- bare Ru(0001) slab, reaction Ni(dmap)2 → Ni(dmap)* + dmap* (Ni(dmap)2 = bis(1-dimethylamino-2-propoxo)nickel), lateral cell area: 1.57 nm²: r2SCAN+rVV10 (remark: this method missed its lab check on barriers; the saddle may be that of another motion) transition-state energy (relative to the separated reactants) -3.19 eV
- TiN (100), bare, reaction [C4H6O2]H* + RuO4 → [C4H6O2]ORuO2(OH)* at a full inhibitor layer of butanoic acid (bound by nPrCOOH → C4H7O2* + ½ H2; 5.6 per nm²), supercell area 1.78 nm², p_gas = 10 Pa: transition-state theory on rev-vdW-DF2//r2SCAN+rVV10 (remark: not checked against measurements; an unconfirmed saddle; each molecule is taken to wait as the bound ion; with estimated vibrations) log10 of the reverse rate constant in s⁻¹ (250 °C) 0.8
- amorphous MoO3 with 4.1 OH per nm² (a model of molybdenum's native oxide), tricarbonyl(trimethylenemethane)ruthenium adsorbed on a full inhibitor layer of pyridine (bound by pyridine → C5H4N* + H*; 2.0 per nm²), less one molecule per cell,, 1.46 nm² cell: transition-state theory on HSE06-D3(BJ)//r2SCAN+rVV10 (remark: not checked against measurements; one patch of a glass that a learned potential made; with estimated vibrations) Arrhenius activation energy of molecular desorption (250 °C) 0.68 eV, log10 of the rate constant of molecular desorption in s⁻¹ (150 °C) 9.5, log10 of the rate constant of molecular desorption in s⁻¹ (250 °C) 11.1, log10 of the rate constant of molecular desorption in s⁻¹ (350 °C) 12.1
- bare W(110) slab, reaction [C4H9S]* + Ru(tmm)(CO)3 → [C4H9S]Ru(tmm)(CO)2* + CO (Ru(tmm)(CO)3 = tricarbonyl(trimethylenemethane)ruthenium) at a full inhibitor layer of butanethiol (bound by BuSH → C4H9S* + ½ H2; 6.1 per nm²), less one molecule per cell,, supercell area 1.48 nm², p_gas = 10 Pa: transition-state theory on optB88-vdW//r2SCAN+rVV10 (remark: not checked against measurements; from a constrained structure, not a true saddle; the reference layer relaxed to a lower form; the separated products may be too high; the top may be a constrained point on the way into the layer; with estimated vibrations) log10 of the net rate per site in s⁻¹, ignoring competing reactions (150 °C) -22.3, log10 of the net rate per site in s⁻¹, ignoring competing reactions (250 °C) -18.3, log10 of the net rate per site in s⁻¹, ignoring competing reactions (350 °C) -15.6
- hydroxylated monoclinic HfO2(-111), with 2.3 terminal OH and 2.3 bridging OH per nm², reaction Ru(tmm)(CO)3 → RuC7H6O3* (in which the surface's O-H bond parts; Ru(tmm)(CO)3 = tricarbonyl(trimethylenemethane)ruthenium) at a full inhibitor layer of (dimethylamino)trimethylsilane (bound by SiMe3(NMe2) + H* → SiC3H9* + C2H7N; 3.1 per nm²), less one molecule per cell,, 1.31 nm² cell: optB88-vdW//r2SCAN+rVV10 (remark: not checked against measurements; the reference layer relaxed to a lower form) transition-state energy (relative to the separated reactants) 0.27 eV, activation barrier (from the adsorbed state) 0.95 eV, shift of the transition-state energy by the inhibitor (inhibited less uninhibited surface, each at its best site) 0.49 eV, reaction energy (from the separated reactants to the adsorbed products) -0.39 eV
- bare Cu(111), dimethylbis(methylcyclopentadienyl)hafnium adsorbed, 1.48 nm² cell: r2SCAN+rVV10 change in the cell's dipole moment on adsorption (positive if its positive end points outward) 0.90 e Å, change in work function on adsorption -1.10 eV, zero-point correction to the adsorption energy -0.05 eV, harmonic entropy of adsorption (250 °C, 1 bar) -175 J/(mol K)
- bare Pt(111) slab, reaction C4H9S* + H2O → BuSH + OH* at a full inhibitor layer of butanethiol (bound by BuSH → C4H9S* + ½ H2; 5.4 per nm²), lateral cell area: 1.67 nm²: RPBE//r2SCAN+rVV10 (remark: r2SCAN+rVV10 missed its lab check on layers' densities and losses; the reference surface relaxed to a lower form) activation barrier (from the adsorbed state) 2.03 eV, transition-state energy (relative to the separated reactants) 2.64 eV, reaction energy (from the separated reactants to the adsorbed products) 2.77 eV, reaction energy (from the separated reactants to the separated products) 0.64 eV, desorption energy of the gaseous product -2.13 eV
- bare Mo(110) slab, reaction [C6H17N2Si]* + Ru(tmm)(CO)3 → [C6H17N2Si]Ru(tmm)(CO)2* + CO (Ru(tmm)(CO)3 = tricarbonyl(trimethylenemethane)ruthenium) at a full inhibitor layer of bis(dimethylamino)dimethylsilane (bound by SiMe2(NMe2)2 → SiC6H17N2* + ½ H2; 2.0 per nm²), supercell area 1.54 nm², p_gas = 10 Pa: transition-state theory on r2SCAN+rVV10 (remark: not checked against measurements; an upper limit; from a constrained structure, not a true saddle; the true top may be higher; with estimated vibrations) log10 of the rate constant of the reaction from the adsorbed state in s⁻¹ (250 °C) -6.3
- amorphous TiO2 with 4.1 OH per nm², carrying the product of O-H* + Ru(C6H6)(chd) → O-Ru(C6H6)(chd·H)*, reaction Ru(C6H6)(chd·H)* + H2 → RuH(C6H6)* + chd·H2, 1.46 nm² cell: r2SCAN+rVV10 (remark: not checked against measurements; a lower path may exist; one patch of a glass that a learned potential made) activation barrier (from the adsorbed state) 1.09 eV, transition-state energy (relative to the separated reactants) 0.99 eV
- NH2/H-terminated Si(100)-(2×1) (one of each per dimer, all NH2 on the same side of the dimer row), MoCl5 adsorbed, lateral cell area: 1.18 nm²: r2SCAN+rVV10 (remark: not checked against measurements; includes a rearrangement of the surface; the adsorbed molecule has a nearly broken bond) molecular adsorption energy (negative if bound) -2.34 eV
- amorphous SiO2 with 4.1 OH per nm², reaction O-H* + Hf(NMe2)4 → O-Hf(NMe2)3* + HNMe2 (Hf(NMe2)4 = tetrakis(dimethylamido)hafnium) at a full inhibitor layer of octylphosphonic acid (bound by OctPO3H2 + OH* → PC8H18O3* + H2O; 4.1 per nm²), less one molecule per cell,, 1.45 nm² cell, gas at 10 Pa: transition-state theory on HSE06-D3(BJ)//r2SCAN+rVV10 (remark: not checked against measurements; an unconfirmed saddle; one patch of a glass that a learned potential made; the reference layer relaxed to a lower form; the slab has a lower form; with estimated vibrations) log10 of the rate constant of the reaction from the adsorbed state in s⁻¹ (250 °C) -1.6
- amorphous WO3 slab with a surface OH density of 4.1 per nm², modeling the native oxide on tungsten, reaction O-[C6H11]* + MoO2Cl2 → O-MoOCl2(O[C6H11])* at a full inhibitor layer of 3-hexyne (bound by hexyne + H* → C6H11*; 2.7 per nm²), lateral cell area: 1.46 nm²: HSE06-D3(BJ)//r2SCAN+rVV10 (remark: not checked against measurements; a surface atom is drawn up, over an unknown barrier; from a constrained structure, not a true saddle; its electronic state is in doubt; one patch of a glass that a learned potential made) transition-state energy (relative to the separated reactants) 1.66 eV, activation barrier (from the adsorbed state) 2.31 eV
- hydroxylated hexagonal La2O3(0001), with 10.0 OH per nm², reaction Ru(tmm)(CO)3 → RuC7H6O3* (in which the surface's O-H bond parts; Ru(tmm)(CO)3 = tricarbonyl(trimethylenemethane)ruthenium) at a full inhibitor layer of aniline (bound by aniline + OH* → C6H6N* + H2O; 3.3 per nm²), less one molecule per cell,, 1.20 nm² cell, gas at 10 Pa: transition-state theory on HSE06-D3(BJ)//r2SCAN+rVV10 (remark: not checked against measurements; other bonds change too; the product can fall back, so it assumes a further step that takes 1 s; the slab has a lower form; the surface has many forms, and lower ones may exist; with estimated vibrations) log10 of the net rate per site in s⁻¹, ignoring competing reactions (150 °C) -5.5, log10 of the net rate per site in s⁻¹, ignoring competing reactions (250 °C) -7.3, log10 of the net rate per site in s⁻¹, ignoring competing reactions (350 °C) -8.6
- OH-terminated amorphous Al2O3 (7.2 OH nm⁻²), reaction Mo(CO)6 → Mo(CO)5* + CO at a full inhibitor layer of octylphosphonic acid (bound by OctPO3H2 → OctPO3H2*; 4.5 per nm²), less one molecule per cell,, lateral cell area: 1.11 nm²: r2SCAN+rVV10 (remark: not checked against measurements; one patch of a glass that a learned potential made; the reference layer relaxed to a lower form; the slab has a lower form) reaction energy (from the separated reactants to the adsorbed products) 1.19 eV
- wurtzite CoO(0001) with 5.7 bridging OH per nm² (a model of cobalt's native oxide), reaction O-H* + HfCl4 → O-HfCl3* + HCl at a full inhibitor layer of (dimethylamino)trimethylsilane (bound by SiMe3(NMe2) + H* → SiC3H9* + C2H7N; 2.8 per nm²), 1.40 nm² cell: HSE06-D3(BJ)//r2SCAN+rVV10 (remark: not checked against measurements; other bonds change too; the inhibitors move aside, over an unknown barrier) reaction energy (from the separated reactants to the separated products) -0.29 eV
- hydroxylated monoclinic ZrO2(-111), with 4.5 bridging OH per nm², carrying the product of O-H* + MoO2(acac)2 → O-MoO2(acac)* + Hacac, reaction MoO2(acac)* + H2 → MoHO2* + Hacac, lateral cell area: 1.33 nm²: r2SCAN+rVV10 zero-point correction to the transition-state energy (relative to the separated reactants) 0.13 eV